First-principles data

| formula | system | theory | remark | Fermi level above the amorphous HfO2 VBM at which charge states -1 and -2 have equal formation energy [eV] |
|---|---|---|---|---|
| near-interface oxygen vacancy in a-HfO2/a-Al2O3 | site with 1 Al and 2 Hf neighbors in amorphous Al2O3, 0.1 Å away from interface 1 | TASK | one site in one model; the glass itself may hold the carrier; the same calculation in HSE06 missed its lab check | 5.17 |